First-principles data

indium manganese iron oxide (In3MnFe2O9) (Cmcm, orthorhombic); PBE+U; net magnetic moment: 0.00 μB/atom